DFT results

With PBEsol ΔSCF on r²SCAN+rVV10 geometries, we obtain for a Sb atom (in ClHOSb; bonded to O and Cl, and to O of the surface) of the adsorbed product of the step O-SbCl2* + H2O → O-SbCl(OH)* + HCl (earlier: SbCl3 binds at O-H and loses Cl as HCl) on (101) face of alpha-cristobalite SiO2 carrying 4.9 hydroxyls per square nanometre as single silanols (surface coverage 0.61 nm⁻²) (remark: its lab check passed, but had no case like this; its calibration, in a metal, may not carry over; the product may have lower forms; less sure, as electrons probably drifted into a level that the hole pulls down) a core-level Sb 3d5/2 binding energy (from the vacuum level of the adsorbate-free surface, calibrated to one measured line) of 536.68 eV.